{"compound": "amorphous Si2N2O surface with 1.7 NH2/nm², 3.4 OH/nm² and 3.4 NH/nm²", "system": "etch step (*N)(*O)2Si(NH2) + H2O(g) → (*O)2Si(NH2)(OH) + *NH (H2O breaking the Si-N back bond), Si site with initial bond lengths Si-O 1.63, 1.64 Å and Si-N 1.71, 1.72 Å, breaking the 1.72 Å bond, 1.18 nm² cell", "method": "rev-vdW-DF2//r2SCAN+rVV10", "remark": "r2SCAN+rVV10 missed its lab check on barriers; a higher saddle may lie on the way; its edge-sharing tetrahedra may be unusually reactive; one patch of a glass that a learned potential made; one site of one small amorphous model; the surface is metastable, as it has a lower form", "energy barrier from the adsorbed reactants to the transition state [eV]": 1.52, "E(TS) − E(separated reactants) [eV]": 0.68, "back-reaction barrier [eV]": 0.61}
{"compound": "3C-GaP", "system": "P_Ga, charge -1, spin 1/2, about C3v symmetry, nucleus: Ga with 4 P at 2.35 to 2.37 Å, 3.99 Å from the atom with the most spin, mean of 6 alike", "method": "r2SCAN on HSE06 geometries", "site spin magnetisation (Voronoi-cell integration) [electrons]": 0.006}
{"compound": "HfSiO4", "space_group": "I4_1/amd", "system": "nearest-neighbor Al_Si–Ti_Hf pair, charge +2, spin 3/2, about C1 symmetry, nucleus: Si with 4 O at 1.60 to 1.66 Å, 3.52 Å from the atom with the most spin", "method": "HSE06", "remark": "the isotropic part lacks core polarization", "²⁹Si A-tensor principal component of least magnitude [MHz]": 11.8, "middle principal silicon-29 HFC value by magnitude [MHz]": 12.4, "largest-magnitude principal component of A(²⁹Si) [MHz]": 12.8}
{"compound": "amorphous oxide of In and Zn in the atomic ratio 2:1", "system": "In atom (bonded to 5 O at 2.08 to 2.33 Å), undefected host, quenched structure no. 4", "method": "LAK on r2SCAN geometries", "remark": "such values missed their lab check, which had only other elements; a learned potential made the glass; the sign means little, as η is near 1", "¹¹⁵In nuclear quadrupole coupling constant (C_Q) [MHz]": 143}
{"compound": "hydroxylated monoclinic HfO2(-111), with 2.3 terminal OH, 2.3 bridging OH and 2.3 H2O per nm²", "system": "surface Hf atom (bonded to 7 O; 2.0 Å below the adsorbate-free surface's top heavy atom) beside reacted HCl (split into Cl (on Hf) and H (on O)), coverage 0.76 per nm²", "method": "HSE06 ΔSCF on r2SCAN+rVV10 geometries", "remark": "its lab check passed, but had no case like this; other products may be lower; less sure for a transition metal in a compound", "Hf 4f7/2 BE shift from the substrate signal [eV]": 0.28}
{"compound": "bare (111) slab of bixbyite-phase In2O3", "system": "Cl atom (bonded to 2 In of the surface) of reacted TaCl5 (split into Cl4Ta (on In and O) and Cl (on In)), θ = 0.56 nm⁻²", "method": "r2SCAN ΔSCF on r2SCAN+rVV10 geometries", "remark": "its lab check passed, but had no case like this; other products may be lower", "Cl 2p3/2 binding energy (referenced to the vacuum level of the adsorbate-free surface, calibrated to one measured line) [eV]": 203.39}
{"compound": "cubic BN (F-43m) with Ge at 3.12% of the N positions and a dopant density of 2.7 × 10²¹ /cm³", "system": "non-SOC calculation, ordered array of charge-neutral dopants, undoped r2SCAN cell parameters, dopant point group 3m", "method": "LAK on r2SCAN geometries", "remark": "not checked against measurements; another form is close in energy, and other methods may prefer it", "shift on doping of the fourth-lowest level into which the valence band edge splits (majority spin) [eV]": 1.825, "spectral weight of the fourth-lowest level into which the valence band edge splits (majority spin) [%]": 15}
{"compound": "Si0.5Ge0.5(100)-(2×1) slab with every dimer atom bonded to a single F", "system": "etch step F2(g) → F (on a further Ge) + F (on a further Si), with the surface's Si-Ge and Ge-F parted, and Ge-F formed (the first reaction of F2 near the Si-Si back bond of (*Si)SiF3; once the site has reacted with 2 F2), near the site: one Si atom starts bonded to Si at 2.34, Si at 2.36, Si at 2.38, Ge at 2.40 Å, 1.22 nm² cell", "method": "HSE06-D3(BJ)//r2SCAN+rVV10", "remark": "not checked against measurements; one random arrangement of the alloy", "adsorption energy of the reactant in the initial state, negative when bound [eV]": -0.04, "ΔE_rxn (separated reactants → product) [eV]": -5.74}
{"compound": "tetragonal P42/nmc Hf0.5Zr0.5O2", "system": "epitaxial constraint: polar phase (101), biaxial strain -1%, orientation of lowest energy for this phase, 1 SQS, Hf16Zr16O64", "method": "r2SCAN", "remark": "the same calculation in r2SCAN+rVV10 missed its lab check", "energy relative to the polar orthorhombic Pca2_1 film [meV per formula unit]": 58.8}
{"compound": "S on O's site near the interface of amorphous HfO2 on monolayer WS2", "system": "0.7 Å into the amorphous HfO2 from interface 1, at a site bonded to 2 Hf", "method": "HSE06+D3(BJ)", "remark": "one site in one model; a metastable level; this method missed its lab check", "vertical +1 → 0 transition level above the valence band maximum of monolayer WS2 [eV]": 1.00, "relaxation energy after the vertical transition from charge +1 to 0 [eV]": 0.67, "vertical 0 → +1 transition level above the valence band maximum of monolayer WS2 [eV]": -0.09, "relaxation energy after the vertical transition from charge 0 to +1 [eV]": 0.42, "ΔQ (+1/0) [amu^½ Å]": 3.2}
{"compound": "unmodified nickel (111)", "system": "ordered monolayer of the thiol C8H18S (R-SH → RS* + ½ H2, R = octyl), areal density 5.5 nm⁻², 2-molecule supercell", "method": "optB88-vdW on rev-vdW-DF2 geometries", "remark": "not checked against measurements; uncertain by about 0.2 μB", "adsorption-induced change in the spin magnetic moment of the ferromagnetic slab [μB per molecule]": -0.3}
{"compound": "Hf at the coincidence interface of Mo(110) with Ru(0001)", "system": "one solute atom per 1.05 nm², matched at 15:16 surface cells, rotated by 24.7°, Ru strained by 3% and 0.9%", "method": "r2SCAN", "remark": "this method missed its lab check; an idealized interface, with no sites tried inside the Ru", "solute-induced change in the work of separation per solute atom in the Rice-Wang model, solute on the Mo side after fracture (negative = embrittling) [eV]": -0.30, "W_sep(segregated) − W_sep(clean), solute on the Mo free surface [J/m²]": -0.05}
{"compound": "cubic Y2O3", "system": "nearest-neighbor Hf_Y–H_i pair, charge-state-specific ground-state geometry", "method": "r2SCAN", "remark": "the pair may not be bound; not checked against measurements", "min eig(Pij), elastic dipole tensor, q = +2, EF − E_VBM = 0 (positive for expansion) [eV]": -5.9, "middle eigenvalue of the elastic dipole tensor, charge state +2, EF at the valence band maximum (positive for lattice expansion) [eV]": -2.2, "highest principal component of the elastic dipole tensor, P_max (charge state +2, Fermi level at the valence band maximum, positive for expansion of the host) [eV]": -1.4}
{"compound": "amorphous InGaZnO4 (cooled at 270 K/ps)", "system": "O atom (bonded to 2 In and 1 Ga; to 2 In, 1 Ga and 1 Zn without the defect; 3.22 Å from the defect) at an O vacancy with one H 4.6 Å away (charge +1; as H on metal; the missing O was bonded to 1 In and 3 Zn; the metals nearest to the vacant site are Zn at 1.9 Å, Zn at 2.3 Å, In at 2.6 Å, Zn at 2.9 Å and Ga at 3.2 Å)", "method": "r2SCAN", "remark": "not checked against measurements; a learned potential made the glass; includes a lasting rearrangement of the glass; without the cell's charged background, about 0.2 eV higher per unit of positive charge; with the core hole its sign may differ", "initial-state O 1s binding energy relative to the average for oxygen in the defect-free film [eV]": -0.47, "initial-state contribution to the O 1s binding energy shift, referenced to the same atom with no defect present [eV]": -0.40}
{"compound": "Ir(111) (clean surface)", "system": "surface Ir atom (bonded to 9 Ir, and to C and Co of the adsorbate; 0.1 Å above the adsorbate-free surface's top heavy atom; one of 3 alike) beside intact adsorbed dicobalt hexacarbonyl tert-butylacetylene, θ = 0.63 nm⁻²", "method": "r2SCAN ΔSCF on r2SCAN+rVV10 geometries", "remark": "its lab check passed, but had no case like this; partly dissociated, with a bond stretched by over 18%; at best metastable, as a reacted form is lower", "Ir 4f7/2 BE (vs. EF, one-point calibration to experiment) [eV]": 60.70, "Ir 4f7/2 BE shift from the substrate signal [eV]": -0.11, "Ir 4f7/2 core-level shift excluding final-state screening, relative to the same line of the substrate [eV]": -0.27, "final-state term of ΔEB(Ir 4f7/2) relative to the substrate peak [eV]": 0.16}
{"compound": "amorphous In-Zn oxide (In:Zn = 1:5)", "system": "O atom (bonded to 2 In and 2 Zn; 2.98 Å from the defect) at interstitial H (charge +1; as a hydroxyl; nearest metals Zn at 2.4 Å, Zn at 2.4 Å, Zn at 2.5 Å, Zn at 2.6 Å and Zn at 2.7 Å)", "method": "HSE06 on r2SCAN geometries", "remark": "such values missed their lab check; a learned potential made the glass; includes a lasting rearrangement of the glass", "electric quadrupole coupling constant C_Q of the O-17 nucleus [MHz]": -2.36}
{"compound": "N-adsorbed NiSi(010) (0.9 atoms/nm² on the bare surface, Pnma setting with b shortest)", "system": "removal of one surface atom as Ni(g), 1.13 nm^2 surface supercell", "method": "RPBE//r2SCAN+rVV10", "remark": "not checked against measurements; a rebuilt layer, which a real surface needn't reach; an upper bound; the starting surface has a lower form", "energy of removal at the most favourable site found, using surface ligands where any are needed [eV]": 5.41}
{"compound": "hexagonal GeO2", "system": "nearest-neighbor Al_Ge–Al_Ge pair, charge -1, spin 1/2, about C1 symmetry, nucleus: O with 2 Al at 1.83 to 1.84 Å, with the most spin", "method": "HSE06", "PAW-sphere p spin population of the atom [electrons]": 0.701}
{"compound": "SiH3SiH2SiH2 adsorbed on Si-terminated NiSi2(111) precovered with 8.7 Cl per nm²", "system": "1.15 nm² cell", "method": "optB88-vdW//rev-vdW-DF2", "remark": "the same calculation in rev-vdW-DF2 missed its lab check on clean surfaces; the surface itself rearranges; the layer rearranges into a higher form than its reference, and a lower one may exist", "formation energy ΔEf with respect to gaseous SiH4 and H2 [eV]": 0.54}
{"compound": "2×2 adatom structure of clean Ge(111)", "system": "reaction Si2Cl6(g) → SiCl3* + SiCl3* (dissociative adsorption; SiCl3 goes to the Ge rest atom and SiCl3 to the Ge adatom) at an adatom and the nearest rest atom (bare Ge and bare Ge), periodic surface cell, 1.66 nm²", "method": "r2SCAN+rVV10", "R_Si–Ge (product, shorter of two bonds formed) [Å]": 2.38, "R_Si–Ge (product, longer of two bonds formed) [Å]": 2.39}
{"compound": "Hf-doped 2H-MoTe2 (P63/mmc) with 4.17% of Mo sites substituted (5.4×10²⁰ cm⁻³)", "system": "bulk van der Waals crystal, ordered neutral dopants, lattice fixed at undoped-host r2SCAN+rVV10 values, mm2 (C2v) site, without spin-orbit coupling", "method": "LAK on r2SCAN+rVV10 geometries", "remark": "not checked against measurements; another form is close in energy, and other methods may prefer it", "EV(doped) − EV(undoped) with the host cores aligned [eV]": 0.080, "spectral weight retained by the valence band edge [%]": 71, "Hf character at the top of the valence band [%]": 2.4, "Ev(minority spin) − Ev(majority spin) [eV]": 0.213, "ΔEC on doping (host-core aligned) [eV]": 0.030, "spectral weight retained by the conduction band edge [%]": 91}
{"compound": "InAlP2 (P-4m2) with Mg on 3.12% of the Al sites (3.4×10²⁰ cm⁻³)", "system": "ordered alloy, periodic array of neutral dopants, at the undoped r2SCAN lattice, no spin-orbit coupling", "method": "TASK on r2SCAN geometries", "remark": "the same calculation in HSE06 missed its lab check", "hole effective mass from the plasma frequency [m0]": 0.601, "intraband plasma frequency [eV]": 0.883}
{"compound": "ordered In0.5Al0.5P", "space_group": "P-4m2", "system": "Cl_P, under the most favourable growth conditions for the dopant, Δμ_Cl = -2.17 eV and Δμ_P = -0.76 eV relative to the elemental phases", "method": "r2SCAN with HSE06 band edges", "remark": "not checked against measurements", "formation energy E_f of the defect with charge +2 for a Fermi level at the top of the valence band [eV]": -0.19, "formation energy E_f of the defect with charge 0 for a Fermi level at the top of the valence band [eV]": 2.33, "energy of defect formation with the Fermi level at the gap centre [eV]": 2.07}
{"compound": "Sn_Ni substitutional defect in amorphous Ni55W45", "system": "site-averaged", "method": "r2SCAN", "remark": "not checked against measurements; a learned potential made the glass", "substitutional formation energy referenced to bulk Sn and bulk Ni [eV]": 0.84}
{"compound": "glassy GeSe2", "system": "one CH4 molecule, most stable site in a single supercell, center 3.43 Å from the nearest unperturbed host atom, shortest guest–host distance d(H–Se) = 2.87 Å, static", "method": "r2SCAN+rVV10", "remark": "a learned potential made the glass", "harmonic wavenumber ν̃ of the highest-frequency guest mode in a rigid glass matrix [1/cm]": 3140, "2nd largest harmonic wavenumber of the guest species with the host immobilized [1/cm]": 3130, "guest harm. vib. freq. (3rd highest, glass fixed) [1/cm]": 3110, "4th highest guest harmonic frequency in the frozen-host approximation [1/cm]": 3000, "5th highest guest harmonic frequency in the frozen-host approximation [1/cm]": 1540, "6th highest guest harmonic frequency in the frozen-host approximation [1/cm]": 1530}
{"compound": "Ru/o-HfO2/Ru stack in short circuit ((111)-oriented Pca2_1 film, (0001)-oriented metal)", "system": "6 cation planes thick, hcp Ru strained to fit the film, abrupt single-domain model, polarization counted from cubic fluorite, with 1/2 O added and 1/2 H added for each outermost cation at its top interface, at the top electrode", "method": "TASK on r2SCAN+rVV10 geometries", "remark": "the same calculation in r2SCAN+rVV10 missed its lab check; includes any change in the interface's bonding", "change in electron barrier height on polarisation reversal (pointing away from the electrode minus towards it) [eV]": 0.18}
{"compound": "a-InGaZnO (In:Ga:Zn = 5:1:3)", "system": "O atom (bonded to 2 In and 2 Zn; 3.30 Å from the defect) at interstitial H (charge -1; as H on metal; nearest metals Zn at 1.7 Å, In at 1.9 Å, Zn at 2.6 Å, In at 3.2 Å and In at 3.3 Å)", "method": "HSE06 on r2SCAN geometries", "remark": "such values missed their lab check; a learned potential made the glass; usually not the lowest form at this charge; includes a lasting rearrangement of the glass", "electric quadrupole coupling constant C_Q of the O-17 nucleus [MHz]": -1.48}
{"compound": "beta-Si3N4", "system": "silicon-site vanadium, charge -1, spin 1, about Cs symmetry, nucleus: Si with 4 N at 1.68 to 1.74 Å, 3.07 Å from the atom with the most spin", "method": "PBEsol on HSE06 geometries", "remark": "the isotropic part lacks core polarization", "²⁹Si Fermi contact term [MHz]": -8.91, "anisotropic HF interaction constant b for ²⁹Si (defined by A∥ = a + 2b) [MHz]": -0.74}
{"compound": "monoclinic Ga2O3", "system": "nearest-neighbor Mg_Ga–V_Ga pair, 4-fold O-coordinated Ga site (mean distance 1.84 Å) and 4-fold O-coordinated Ga site (mean distance 1.84 Å), total magnetic moment 2 μB for q = +2 and 1 μB for q = +1", "method": "HSE06", "remark": "the same atoms are lower as another defect; such values missed their lab check", "energy of the effective phonon mode at charge +2, 1D configuration coordinate for the +2/+1 transition [meV]": 35, "energy released on relaxing charge state +1 from the equilibrium geometry of charge state +2 to its own [eV]": 1.38, "Huang–Rhys factor S for relaxation in charge state +1 from the geometry of charge state +2": 31, "energy of the effective phonon mode at charge +1, 1D configuration coordinate for the +2/+1 transition [meV]": 39, "0 K emission peak width (FWHM) for capture of a CBM electron by the +2 charge state [eV]": 0.60}
{"compound": "Mo(110) (clean surface)", "system": "C atom (in CO; bonded to O, and to 3 Mo of the surface) of the adsorbed product of the step CCTBA → CO* + C11H10Co2O5* (CCTBA dissociates at its Co-C bond), θ = 0.89 nm⁻²", "method": "RPBE ΔSCF on r2SCAN+rVV10 geometries", "remark": "not checked against measurements; the product may have lower forms", "core-level C 1s binding-energy shift (relative to C bonded to O and Co in gaseous CCTBA, a mean over 6 such atoms, after adding the adsorbate-free surface's work function) [eV]": -3.92}
{"compound": "clean adatom-reconstructed Si(111)-2×2", "system": "reaction Si3H8(g) → Si2H5* + SiH3* (dissociative adsorption; Si2H5 goes to the Si adatom and SiH3 to the Si rest atom) at an adatom and the nearest rest atom (bare Si and bare Si), slab area 1.54 nm² per cell", "method": "r2SCAN+rVV10", "remark": "not checked against measurements", "pre-reaction adsorption energy (negative = energetically favorable) [eV]": -0.50, "product energy relative to the isolated reactants [eV]": -2.21}
{"compound": "dissociation step Mo(NH2)(HI)I3(ad) → Mo(NH2)I3(ad) + HI(ad) on β-Mo2N(001) with mixed Mo/N termination", "method": "RPBE//rev-vdW-DF2", "remark": "this method puts whole depositions too far uphill; the program warned about an electronic state; close to its periodic image, so may depend on the cell's size", "ΔrE for separately adsorbed species [eV]": -0.14}